First-principles data

Q: What does DFT-HSE06 give for an O vacancy holding one H (charge 0; as H on metal; the missing O was bonded to 3 In and 1 Zn; nearest metals In at 1.8 Å, Zn at 2.1 Å, In at 2.2 Å, In at 2.4 Å and Ga at 3.3 Å) in amorphous phase of In-Ga-Zn-O with 2:1:1 cation stoichiometry (remark: not checked against measurements; a learned potential made the glass; it may ionize in a larger cell)?
A: The excess energy over the mean of the next higher and next lower charge states (positive means never the ground state) is 0.55 eV.

Task: estimate the ωB97M-V with measured sublimation enthalpies result for the reaction IrCl(CO)3(g) + 1/2 Zn(C2H5)2(g) → Ir(s) + 1/2 ZnCl2(g) + 1/2 C2H4(g) + 1/2 C2H6(g) + 3 CO(g) (remark: this method missed its lab check).
Answer: ΔH$_{r}$ at 298 K 0.23 eV

Q: What does DFT-HSE06 give for C on N's site next to P on Si's site in β-Si3N4 [P63/m] (in its lowest form at each charge) (remark: not checked against measurements)?
A: The lowest eigenvalue of the elastic dipole tensor in charge state 0 (positive for lattice expansion) is -3.5 eV, the second-largest principal component of the elastic dipole tensor for charge state 0 (positive if the defect expands the lattice) is 0.8 eV and the elastic dipole tensor, max. principal value (q = 0, > 0 for expansion) is 2.7 eV.

Q: What does transition-state theory on optB88-vdW//r2SCAN+rVV10 give for tricarbonyl(trimethylenemethane)ruthenium adsorbed on a full inhibitor layer of butylphosphonic acid (bound by BuPO3H2 + OH* → PC4H10O3* + H2O; 3.4 per nm²), less one molecule per cell, on amorphous SiO$_{2}$ with 4.1 OH/nm² (1.45 nm² supercell, gas pressure 10 Pa) (remark: not checked against measurements; one patch of a glass that a learned potential made; the slab has a lower form; with estimated vibrations)?
A: The lg θ$_{eq}$ for molecular adsorption at 250 °C, with no reactions considered is -5.3.

Q: What does ωB97M(2)//PBE0-D3(BJ) give for the gas-phase reaction CrCl3 → CrCl2 + Cl?
A: The bond dissociation enthalpy at 298 K is 294.4 kJ/mol.

Q: What does r2SCAN+rVV10 give for the reaction Cl* + PH3 → PH2* + HCl on Si(100)-(2×1):Cl with one Cl per dimer atom (surface cell area 1.18 nm²) (remark: not checked against measurements)?
A: The energy of the separated products relative to the separated reactants is 0.46 eV.

Q: What does r2SCAN+rVV10 give for Pca2₁ HfO$_{2}$ with 6.25% Ta on cation sites and 3.12% N on anion sites (stress-free cell, one SQS of composition Hf$_{30}$Ta$_{2}$O$_{62}$N$_{2}$, uniform +P to -P reversal, polar ↔ spacer layers)?
A: The anion switching displacement relative to the cations (mean) is 0.571 Å and the effective anion charge averaged over the switching path is -1.98 e.

Task: estimate the ωB97M-V//ωB97X-D3(BJ) result for the gas-phase dissociative electron attachment e⁻ + Sn(tBu)(NMe2) → Sn(NMe2)⁻ + tBu (remark: not checked against measurements).
Answer: 0 K thermochemical threshold energy 1.28 eV

Task: estimate the RPBE result for Ti-for-Si substitution at the (112)[1$\bar{1}$0] symmetric tilt grain boundary in MoSi$_{2}$ with the C11b structure (0.82 nm² per solute atom) (remark: not checked against measurements).
Answer: Rice-Wang change in work of separation per solute atom, solute at its most stable site on either fracture surface (negative if embrittling) 0.21 eV

Q: What does DFT-r2SCAN give for an O atom (bonded to 2 In and 2 Zn; 3.41 Å from the defect) at interstitial H (charge +1; as a hydroxyl; nearest metals Zn at 2.5 Å, In at 2.5 Å, In at 2.7 Å, In at 2.7 Å and In at 2.8 Å) in amorphous indium zinc oxide with an atomic In:Zn ratio of 1:2 (remark: such values missed their lab check; a learned potential made the glass)?
A: The ¹⁷O C_Q is -1.91 MHz and the EFG tensor asymmetry is 0.34.

Task: estimate the DFT-PBEsol result for Ga on Mo's site at the 1/2⟨111⟩ edge dislocation in Mo (molybdenum) [Im$\bar{3}$m, cubic] (slip vector 1/2⟨111⟩ on (110), line sense along ⟨112⟩, one defect per 7.7 Å of dislocation length).
Answer: Ga nearest-neighbour distance in bulk 2.74 Å and Lowdin charge of Ga, bulk -0.83 e

Q: What does rev-vdW-DF2 give for carbon interstitial in the subsurface region of tetragonal WSi$_{2}$(112) (Si-terminated) (1.2 C atoms/nm², lowest-energy site within 2.15 Å below the surface)?
A: The max. host atom displacement is 0.93 Å and the host-lattice strain energy is 1.91 eV.

Q: What does DFT-HSE06 give for the Σ17 (223)[1-10] symmetric tilt grain boundary in rock-salt MgO (remark: not checked against measurements)?
A: The work of separation into two free surfaces is 2.64 J m-2.

Q: What does harmonic transition-state theory on rev-vdW-DF2 give for the elementary step *Al(CH$_{3}$)$_{3}$ + *RuOF$_{4}$ → *Al(CH$_{3}$)$_{3}$F + *RuOF$_{3}$ on the Ru(0001) surface (remark: this method missed its lab check on barriers; a bond is so stretched that an adsorbate may be little more than its pieces; a pose with a barely broken bond is lower; only an estimate, as no saddle converged)?
A: The log10 of the backward rate constant in site⁻¹ s⁻¹ at 300 °C and unit coverages is -3.8.

Q: What does LAK on r2SCAN geometries give for a Ga atom (bonded to 4 O; 3.41 Å from the defect) at an O vacancy (charge 0; the missing O was bonded to 1 Ga and 2 Zn; nearest metals Zn at 1.3 Å, Ga at 1.8 Å, Zn at 2.8 Å, Ga at 3.0 Å and Zn at 3.1 Å) in amorphous Ga-Zn oxide (Ga:Zn = 2:1) (remark: such values missed their lab check; a learned potential made the glass; includes a lasting rearrangement of the glass)?
A: The ⁷¹Ga C_Q is -14.1 MHz.

Q: What does ωB97M-V//ωB97X-D3(BJ) give for gaseous Ta(NtBu) (name: (tert-butylimido)tantalum)?
A: The spin multiplicity of the lowest electronic state is 2.

Task: estimate the r2SCAN+rVV10 result for the reaction Zn* + 2 F* + 2 NH3(g) → Zn vacancy + ZnF2(NH3)2(g) at a top Zn atom (originally bonded to 5 F) on ZnF$_{2}$(110) slab (1.65 nm² supercell) (remark: not checked against measurements).
Answer: ΔE$_{overall}$ per atom removed 2.19 eV

Task: estimate the RPBE result for the Σ51 (551)[1-10] symmetric tilt grain boundary in rock-salt TiN (remark: not checked against measurements).
Answer: grain boundary energy 1.855 J m-2

Q: What does PBE0-D3(BJ)//ωB97X-D3(BJ) give for the gas-phase dissociation Fe(C2Me2)(CO)3 → Fe(C2Me2)(CO)2 + CO (C2Me2: 2-butyne) (remark: not checked against measurements; the double hybrid and the other functionals disagree)?
A: The bond dissociation energy D_0 is 1.27 eV.

Q: What does r2SCAN with semicore states give for an O atom (bonded to 2 In and 2 Zn at 1.98 to 2.17 Å) in amorphous phase of In-Ga-Zn-O with 3:1:2 cation stoichiometry (melt-quench model no. 2, without defects) (remark: such values missed their lab check; a learned potential made the glass; the sign means little, as η is near 1)?
A: The ¹⁷O C_Q is 3.12 MHz.

Q: What does r2SCAN+rVV10 give for butanethiol adsorbed on bare Cu(110) (1.08 nm² cell)?
A: The adsorption-induced change in cell dipole moment, positive with the positive end outward is 0.60 e Å, the adsorption-induced change in work function, ΔW is -1.04 eV, the zero-point energy correction to the adsorption energy is 0.00 eV and the harmonic-limit adsorption entropy at 250 °C, 1 bar is -177 J/(mol K).

Q: What does scalar-relativistic PBE0 give for the Kr + Cd system (two neutral atoms in free space) (most stable electronic state found, E = 0 for the dissociated atoms) (remark: not checked against measurements)?
A: The interatomic potential energy U(r) at r = 3.5 Å is 0.057 eV.

Task: estimate the rev-vdW-DF2 result for the bond scission of adsorbed SiClCH3 that gives CH3* and SiCl* on the Si-terminated (110) surface of Mo3Si.
Answer: length of the breaking C-Si bond in the transition state 2.65 Å, magnitude of the imaginary vibrational wavenumber at the saddle point, slab kept rigid 81 cm-1, Bader charge on the adsorbate in the transition state (net) -0.36 e and ΔE$_{ZPE}$‡ for the forward reaction -0.02 eV

Task: estimate the DFT-r2SCAN result for an O atom (bonded to 1 Ga and 3 Zn; 2.97 Å from the defect) at interstitial H (charge +1; as a hydroxyl; nearest metals Zn at 2.4 Å, In at 2.6 Å, Zn at 2.6 Å, Zn at 2.8 Å and In at 2.9 Å) in amorphous InGaZnO4 of low density (5.24 g/cm³) (remark: not checked against measurements; a learned potential made the glass; without the cell's charged background, about 0.2 eV higher per unit of positive charge; with the core hole its sign may differ).
Answer: initial-state O 1s binding energy relative to the average for oxygen in the defect-free film 0.47 eV and O 1s binding energy shift without final-state effects, relative to the same atom in the absence of the defect 0.46 eV